Simulation summary

Q: What does DFT (LDA) give for a two-dimensional crystal of gallium(II) telluride (GaTe)?
A: The conduction band minimum below the vacuum level is 4.0 eV.

Task: estimate the DFT (LDA) result for ZrPtSe4 (P2/m) (+3% uniaxial strain along [100]).
Answer: average volume per atom 22 A^3/atom

Task: estimate the rev-vdW-DF2 result for a two-dimensional crystal of Pb2SSe.
Answer: conduction band minimum below the vacuum level 3.1 eV

Task: estimate the WC result for γ-FeHO2 (Cmcm) (10 GPa) (remark: not the ground state).
Answer: calculated E_g 0.0 eV

Q: What does RPBE+D3 give for GeSSe (P3m1)?
A: The second-order elastic constant C44 is 9.50 GPa.

Task: estimate the PET-MAD-S 1.6 (machine-learned potential) result for CaMoO6Ti (P312) (uniaxial [0001] strain of +1%).
Answer: average volume per atom 13 A^3/atom

Q: What does PET-OMAD-S (machine-learned potential) give for hexagonal sodium antimonide (P6_3/mmc) ((0001) in-plane biaxial strain of +0.8%)?
A: The elastic strain energy is 0.614 meV/atom and the mean in-plane stress σ_∥ (positive = tensile) is 0.417 GPa.

Q: What does DFT-PBE give for Mg2S2SeTeZn2 (P1) ((001) in-plane biaxial strain of -2%)?
A: The average electron effective mass is 0.19 m_e.

Task: estimate the DFT-PBE result for wurtzite zinc(II) sulfide (P6_3mc) ((0001) in-plane biaxial strain of -1.2%).
Answer: min. optical phonon freq. at Γ (imag. as negative) 68.61 cm⁻¹ and one-third of the trace of the high-frequency dielectric tensor 5.847
When unstrained ZnS (sphalerite, F-43m) is measured, the electronic permittivity is 5.2.

Task: estimate the DFT-PBEsol result for AsORu2 (Pmm2) (remark: doubtful: it includes the strain energy of another functional's geometry).
Answer: E_form 0.1 eV atom⁻¹

Q: What does DFT (r2SCAN) give for a two-dimensional crystal of SeSn2Te (in-plane strain: +2%, biaxial) (remark: doubtful)?
A: The hole conductivity effective mass (directional harmonic mean) is 0.097 m_e.

Task: estimate the LAK result for LiNaO8Zr4 (F-43m) (remark: doubtful: it includes the strain energy of another functional's geometry).
Answer: E_form -3.2 eV atom⁻¹